GGA-PBEsol predicts that Be₂Cd₂ZnHgS₆ [Cm] has a calculated energy band gap of 1.3 eV.
PET-OMat-S (machine-learned potential) predicts that Al₂BP₃ [P3m1] (+1% uniaxial strain along [0001]) has a cell volume per atom of 18 Å³/atom.